Tl₂VBr₄F₂ (space group I4/mmm) by r2SCAN+U+rVV10 => mean Bader basin volume (Tl) 29.6 Å³, mean Bader basin volume (V) 8.3 Å³, mean Bader basin volume (Br) 33.2 Å³, mean Bader basin volume (F) 16.4 Å³
Ti₆FeS₂ (space group P6̄2m) by DFT (r2SCAN) => mean Bader basin volume (Ti) 11.7 Å³, mean Bader basin volume (Fe) 20.0 Å³, mean Bader basin volume (S) 19.8 Å³
Na₆Si₂Se₇ (space group C2/c) by r2SCAN+rVV10 => mean Bader basin volume (Na) 10.4 Å³, mean Bader basin volume (Si) 8.4 Å³, mean Bader basin volume (Se) 42.6 Å³
Rb₂CoPu₃O₁₂ (space group P1̄) by r2SCAN+U => mean Bader basin volume (Rb) 27.5 Å³, mean Bader basin volume (Co) 8.0 Å³, mean Bader basin volume (Pu) 14.0 Å³, mean Bader basin volume (O) 14.8 Å³
Tl₃Bi₃US₈ (space group R3̄m) by r2SCAN+rVV10 => mean Bader basin volume (Tl) 30.6 Å³, mean Bader basin volume (Bi) 22.1 Å³, mean Bader basin volume (U) 19.7 Å³, mean Bader basin volume (S) 29.6 Å³
laurionite-type Ba(OH)I by r2SCAN+rVV10 => mean Bader basin volume (Ba) 26.9 Å³, mean Bader basin volume (O) 17.8 Å³, mean Bader basin volume (H) 3.4 Å³, mean Bader basin volume (I) 50.2 Å³
BaAu₆Al (space group P4/mmm) by DFT (r2SCAN) => mean Bader basin volume (Ba) 24.9 Å³, mean Bader basin volume (Au) 24.0 Å³, mean Bader basin volume (Al) 5.7 Å³
AgBiSnS3 (space group P21/m) by r2SCAN+rVV10 => mean Bader basin volume (Ag) 18.1 Å³, mean Bader basin volume (Bi) 22.2 Å³, mean Bader basin volume (Sn) 23.5 Å³, mean Bader basin volume (S) 27.3 Å³
Ti₂VSbN (space group Cmcm) by DFT (r2SCAN) => mean Bader basin volume (Ti) 10.8 Å³, mean Bader basin volume (V) 12.2 Å³, mean Bader basin volume (Sb) 27.5 Å³, mean Bader basin volume (N) 11.4 Å³
CaYIn₄ (space group Pmmm) by DFT (r2SCAN) => mean Bader basin volume (Ca) 15.3 Å³, mean Bader basin volume (Y) 19.0 Å³, mean Bader basin volume (In) 30.2 Å³
Ca₂NiO₃Br (space group P4/nmm) by r2SCAN+U+rVV10 => mean Bader basin volume (Ca) 11.9 Å³, mean Bader basin volume (Ni) 7.8 Å³, mean Bader basin volume (O) 12.8 Å³, mean Bader basin volume (Br) 33.3 Å³
(ClO₂)SbF₆ (space group P2/c) by r2SCAN+rVV10 => mean Bader basin volume (Sb) 8.2 Å³, mean Bader basin volume (Cl) 10.1 Å³, mean Bader basin volume (O) 15.3 Å³, mean Bader basin volume (F) 15.0 Å³
KPbSnCl₅ (space group C2/c) by r2SCAN+rVV10 => mean Bader basin volume (K) 22.1 Å³, mean Bader basin volume (Pb) 24.5 Å³, mean Bader basin volume (Sn) 24.0 Å³, mean Bader basin volume (Cl) 34.1 Å³
Ti₄ZnAl₃ (space group P4/mmm) by DFT (r2SCAN) => mean Bader basin volume (Ti) 12.8 Å³, mean Bader basin volume (Zn) 18.6 Å³, mean Bader basin volume (Al) 19.3 Å³
MgPt₂ (space group I4₁/amd) by DFT (r2SCAN) => mean Bader basin volume (Mg) 5.1 Å³, mean Bader basin volume (Pt) 20.5 Å³
Sn₃AsTeSe (space group P2₁/m) by r2SCAN+rVV10 => mean Bader basin volume (Sn) 23.9 Å³, mean Bader basin volume (As) 27.9 Å³, mean Bader basin volume (Te) 36.4 Å³, mean Bader basin volume (Se) 30.2 Å³